We ran r2SCAN+rVV10 on PuTl$_2$I$_4$Br$_2$ (space group No. 12) and found that its electron density of states mass is 5.4 m_e, its effective density of conduction states at 300 K is 3.1e+20 per cm³, its distance to the next conduction band of its spin is 0.05 eV, its distance to the conduction bottom of the other spin is 1.31 eV, its hole mass is 1.1 m_e and its hole density of states mass is 2.2 m_e.
We ran r2SCAN on Al$_5$Ga$_2$Sc$_4$ (space group No. 10) and found that its bulk modulus is 86 GPa.
We ran r2SCAN+rVV10 on C$_7$H$_{12}$N$_2$O$_2$ (space group No. 2) and found that its elastic constant (C24) is -2.0 GPa, its elastic constant (C25) is -1.4 GPa, its elastic constant (C26) is 0.1 GPa, its elastic constant (C34) is 3.8 GPa, its elastic constant (C35) is -8.6 GPa and its elastic constant (C36) is -3.5 GPa.
We ran r2SCAN on AlW$_5$ (space group No. 65) and found that its interband ε2 (0.5 eV) is 60, its interband ε2 (0.75 eV) is 50, its interband ε2 (1 eV) is 41, its interband ε2 (1.25 eV) is 32, its interband ε2 (1.5 eV) is 27 and its interband ε2 (2 eV) is 34.